With r2SCAN+rVV10, we obtain for Fe2VSe3 in P21/m, No. 11 a G-modulus of 20 GPa and a Young's modulus of 50 GPa. Calculations on Sr4V4O11 in Pm, No. 6 with r2SCAN+U yield a G-modulus of 79 GPa and a Young's modulus of 200 GPa. Calculations on CrVO4-type indium phosphate with r2SCAN yield a G-modulus of 58 GPa and a Young's modulus of 146 GPa. Calculations on ScAg8As in Cmcm with r2SCAN yield a G-modulus of 30 GPa and a Young's modulus of 82 GPa. Calculations on α-magnesium sesquicarbide with r2SCAN+rVV10 yield a G-modulus of 49 GPa and a Young's modulus of 126 GPa. Calculations on Ru3OsGa4Al4 in C2 with r2SCAN yield a G-modulus of 111 GPa and a Young's modulus of 279 GPa. Calculations on CuV3O8 in P-1, No. 2 with PBEsol yield a G-modulus of 28 GPa and a Young's modulus of 74 GPa. Calculations on MgZn4O5 in P3m1, No. 156 with r2SCAN yield a G-modulus of 44 GPa and a Young's modulus of 119 GPa. Calculations on Lu2CrTaO7 in P4122, No. 91 with r2SCAN+U yield a G-modulus of 105 GPa and a Young's modulus of 263 GPa. With r2SCAN, we obtain for ZnSc8Ti9N18 in C2/m, No. 12 a G-modulus of 182 GPa and a Young's modulus of 439 GPa. With r2SCAN, we obtain for NiCu5Be2 in P4/mmm, No. 123 a G-modulus of 65 GPa and a Young's modulus of 173 GPa. Calculations on InZrS3 in P-31m, No. 162 with r2SCAN+rVV10 yield a G-modulus of 19 GPa and a Young's modulus of 44 GPa.